Calculations on tetragonal P1 Pd1 Ru1 in P4/nmm, No. 129 with PBEsol yield a (ρλ)_ab of 9.518 10⁻¹⁶ Ω m², a ρ × λ parallel to the c axis of 11.53 10⁻¹⁶ Ω m² and a Poisson's ratio ν_H in the Hill approximation of 0.419.

With r2SCAN+D3(BJ)-ATM, we obtain for hexagonal Al1 Ga1 Y1 in P-6m2, No. 187 (in the YAlSi lattice) a (ρλ)_ab of 13.77 10⁻¹⁶ Ω m².

With r2SCAN, we obtain for hexagonal Mg1 Ni1 P1 in P-6m2, No. 187 a (ρλ)_ab of 8.696 10⁻¹⁶ Ω m² and a ρ × λ parallel to the c axis of 13.75 10⁻¹⁶ Ω m².

Calculations on tetragonal Al1 Mo4 in I4/m, No. 87 with PBEsol yield a (ρλ)_ab of 13.38 10⁻¹⁶ Ω m², a ρ × λ parallel to the c axis of 12.50 10⁻¹⁶ Ω m², a Poisson's ratio ν_H in the Hill approximation of 0.294, a longitudinal sound speed in the polycrystalline material of 6.564 km s⁻¹, a polycrystalline shear wave velocity of 3.546 km s⁻¹ and a Θ_D (elastic) of 476.3 K.

With r2SCAN, we obtain for rhombohedral Ba2 Cu1 Ni1 in R3m, No. 160 (in the Ba2PtCu lattice) a (ρλ)_ab of 17.56 10⁻¹⁶ Ω m² and a ρ × λ parallel to the c axis of 22.64 10⁻¹⁶ Ω m².

With OFR2, we obtain for Li in Im-3m (-1.2% uniaxial strain along [001]) a (ρλ)_ab of 9.222 10⁻¹⁶ Ω m², a ρ × λ parallel to the c axis of 9.241 10⁻¹⁶ Ω m², a total energy per atom referenced to zero strain of 0.010 meV atom⁻¹ and a uniaxial stress σ (positive in tension) of -1.104 GPa.

Calculations on rhombohedral Al1 C1 Nb2 in R3m, No. 160 with r2SCAN yield a (ρλ)_ab of 9.774 10⁻¹⁶ Ω m² and a ρ × λ parallel to the c axis of 45.33 10⁻¹⁶ Ω m².

With PBEsol, we obtain for rhombohedral As2 Cu1 La1 in R-3m, No. 166 (in the LaIrAs2 lattice) a (ρλ)_ab of 7.904 10⁻¹⁶ Ω m² and a ρ × λ parallel to the c axis of 11.01 10⁻¹⁶ Ω m².

With r2SCAN, we obtain for tetragonal Cu1 Hf1 Rh2 in P4/mmm, No. 123 a (ρλ)_ab of 9.481 10⁻¹⁶ Ω m² and a ρ × λ parallel to the c axis of 16.87 10⁻¹⁶ Ω m².

With PBEsol, we obtain for tetragonal Rh1 V2 W1 in P4/mmm, No. 123 a (ρλ)_ab of 7.782 10⁻¹⁶ Ω m², a ρ × λ parallel to the c axis of 10.50 10⁻¹⁶ Ω m², a Poisson's ratio ν_H in the Hill approximation of 0.338, a longitudinal sound speed in the polycrystalline material of 5.679 km s⁻¹, a polycrystalline shear wave velocity of 2.812 km s⁻¹ and a Θ_D (elastic) of 391.9 K.

Calculations on hexagonal Ag1 Ba1 Ge1 in P-6m2, No. 187 with LDA yield a (ρλ)_ab of 12.45 10⁻¹⁶ Ω m² and a ρ × λ parallel to the c axis of 27.77 10⁻¹⁶ Ω m².

With r2SCAN, we obtain for ScAuZn2 in I4/mmm (on the lattice of ScIrZn2) a (ρλ)_ab of 15.21 10⁻¹⁶ Ω m² and a ρ × λ parallel to the c axis of 11.73 10⁻¹⁶ Ω m².

Calculations on tetragonal Hf1 Pd1 Pt1 Zn1 in I-4m2, No. 119 with r2SCAN yield a (ρλ)_ab of 32.43 10⁻¹⁶ Ω m² and a ρ × λ parallel to the c axis of 167.2 10⁻¹⁶ Ω m².

With r2SCAN, we obtain for Y2PtTe in R3m a (ρλ)_ab of 45.47 10⁻¹⁶ Ω m² and a ρ × λ parallel to the c axis of 60.66 10⁻¹⁶ Ω m².

With PBEsol, we obtain for hexagonal Pt1 Ru5 in P-6m2, No. 187 a (ρλ)_ab of 4.824 10⁻¹⁶ Ω m², a ρ × λ parallel to the c axis of 7.881 10⁻¹⁶ Ω m², a Poisson's ratio ν_H in the Hill approximation of 0.281, a longitudinal sound speed in the polycrystalline material of 6.274 km s⁻¹, a polycrystalline shear wave velocity of 3.462 km s⁻¹ and a Θ_D (elastic) of 480.9 K.

Calculations on tetragonal Cu1 Ga1 Ti4 in I422, No. 97 with PBEsol yield a (ρλ)_ab of 18.17 10⁻¹⁶ Ω m², a ρ × λ parallel to the c axis of 10.80 10⁻¹⁶ Ω m², a Poisson's ratio ν_H in the Hill approximation of 0.367, a longitudinal sound speed in the polycrystalline material of 5.597 km s⁻¹, a polycrystalline shear wave velocity of 2.563 km s⁻¹ and a Θ_D (elastic) of 344.4 K.

Calculations on cubic rhenium trioxide (uniaxial [111] strain of +1.5%, laterally clamped) with r2SCAN yield a (ρλ)_ab of 13.26 10⁻¹⁶ Ω m², a ρ × λ parallel to the c axis of 12.91 10⁻¹⁶ Ω m², a total energy per atom referenced to zero strain of 3.351 meV atom⁻¹ and a uniaxial stress σ (positive in tension) of 5.352 GPa.

With PBEsol, we obtain for tetragonal Cu1 W1 in P4/mmm, No. 123 a (ρλ)_ab of 5.034 10⁻¹⁶ Ω m² and a ρ × λ parallel to the c axis of 9.610 10⁻¹⁶ Ω m².

With PBEsol, we obtain for hexagonal Ga1 Mo1 Pd1 in P-6m2, No. 187 a (ρλ)_ab of 9.024 10⁻¹⁶ Ω m² and a ρ × λ parallel to the c axis of 6.232 10⁻¹⁶ Ω m².

With r2SCAN+rVV10, we obtain for Au in Fm-3m (+3% biaxial strain in the (111) plane, other dimensions held) a (ρλ)_ab of 8.815 10⁻¹⁶ Ω m², a ρ × λ parallel to the c axis of 8.721 10⁻¹⁶ Ω m², a total energy per atom referenced to zero strain of 27.91 meV atom⁻¹ and a mean in-plane stress σ_∥ (positive = tensile) of 7.961 GPa.

With r2SCAN, we obtain for hexagonal Cu1 Sb1 Sr1 in P-6m2, No. 187 (in the SrPtSb lattice) a (ρλ)_ab of 86.72 10⁻¹⁶ Ω m² and a ρ × λ parallel to the c axis of 112.7 10⁻¹⁶ Ω m².

Calculations on rhombohedral Ba1 Ni1 Pt2 in R-3m, No. 166 with r2SCAN yield a (ρλ)_ab of 8.192 10⁻¹⁶ Ω m² and a ρ × λ parallel to the c axis of 131.7 10⁻¹⁶ Ω m².

Calculations on tetragonal Al1 Mo3 W2 in P4/mmm, No. 123 with PBEsol yield a (ρλ)_ab of 7.733 10⁻¹⁶ Ω m², a ρ × λ parallel to the c axis of 19.07 10⁻¹⁶ Ω m², a Poisson's ratio ν_H in the Hill approximation of 0.323, a longitudinal sound speed in the polycrystalline material of 5.507 km s⁻¹, a polycrystalline shear wave velocity of 2.816 km s⁻¹ and a Θ_D (elastic) of 377.9 K.

With r2SCAN, we obtain for IrRh2 in I4/mmm a (ρλ)_ab of 3.698 10⁻¹⁶ Ω m² and a ρ × λ parallel to the c axis of 4.505 10⁻¹⁶ Ω m².